Calculated properties

crystal; space group; functional; atomic volume [Å³ per atom]
AlIn2Se2S2; C2/m; LDA; 21.1
Mg2NH; R-3m, #166; vdW-DF3-opt1; 11.0
V5Co; P2/m; PBEsol; 12.3
ordered In0.625Al0.25Ga0.125N; Cm, #8; MS0; 13.7